Computed values

formula & system & method & remark & result \\
\hline
substitutional Al on Ni sites at the (111) twin boundary of MnP-type NiSi & one solute atom per 1.14 nm² & DFT-PBEsol & not checked against measurements & E$_{seg}$,min (from a substitutional site in bulk NiSi, negative if bound) -1.40 eV \\
the reaction CHCHCCHCCH* + O* → CHCCHCCHC* + OH* on Rh(100) & - & r2SCAN+rVV10//rev-vdW-DF2 & not checked against measurements & reaction energy at infinite separation of the adsorbed species -0.01 eV \\